Simulation summary

With r2SCAN, we obtain for Au2 Mg1 Sr1 Zn2 (P-3m1) a mean atomic volume of 21.1 Å3/atom.
Calculations on Al2 Ga1 N4 Sc1 (P3m1) (uniaxial strain ∥ [0001]: -1.5%) with r2SCAN yield a mean atomic volume of 11.6 Å3/atom.